Computed values

crystal, space group, case, theory, remark, result
α-aluminum(III) oxide, "R-3c, rhombohedral", "F-vacancy pair (FO–VAl), charge -1, spin 1/2, about C1 symmetry, nucleus: Al with 6 O at 1.75 to 2.08 Å, 1.94 Å from the atom with the most spin", HSE06, -, quadrupole coupling eQVzz/h of ²⁷Al -6.18 MHz; field-gradient asymmetry η 0.43; net spin on the atom (in its Voronoi cell) -0.006 electrons; net s spin on the atom (in its PAW sphere) -0.002 electrons; net p spin on the atom (in its PAW sphere) -0.003 electrons; net d spin on the atom (in its PAW sphere) -0.001 electrons
aluminium nitride, -, "N-on-Al antisite (NAl), charge -2, spin 1, about Cs symmetry, nucleus: Al with 4 N at 1.88 to 1.90 Å, 5.41 Å from the atom with the most spin, mean of 2 alike", r2SCAN on HSE06 geometries, "the sign means little, as η is near 1", quadrupole coupling eQVzz/h of ²⁷Al -2.47 MHz